Computed values

Compound & System & Method & Remark & Infrared intensity per cell for polarization perpendicular to the surface [km/mol] \\
\hline
otherwise H-covered Si(110) & band of the wag of SiH2 bonded to Ge and Si (one mode per cell) at the reacting site after the step Si2H6(g) → Si2H5* + H* (at two bonded surface atoms (bare Ge and bare Ge)), 1.3 nm² cell & DFT-PBEsol & not checked against measurements; the product may have lower forms & 60 \\
OH-terminated amorphous SiO2 (4.1 OH nm⁻²) & band of the torsion of OH bonded to Si (2 modes per cell) at the reacting site before the step O-H* + O-MoCl4* → (O)2MoCl3* + HCl (earlier: MoCl5 binds at O-H and loses Cl as HCl), cell area 1.5 nm² & r2SCAN+rVV10 & not checked against measurements; one small patch, and a learned potential made the glass & 15 \\